PtCu5 in C2/m
functional: PBE
energy of formation: -0.08 eV per atom

monoclinic W2Pt4NiSi5 in Pm
functional: SevenNet-l3i5 (machine-learned potential)
energy of formation: -0.44 eV per atom